DFT results

P2RuSc6 (space group #189), (10-10) slab, film 12.4 angstroms in thickness | DFT (PBEsol) | density of states within about 0.2 eV of the Fermi energy: 1.048 states/eV per atom